Formula & Space group & Theory & Total magnetic moment per atom [μ_B/atom] \\
\hline
Sr2MnO3F & P4/nmm & r2SCAN+rVV10 & 0.00 \\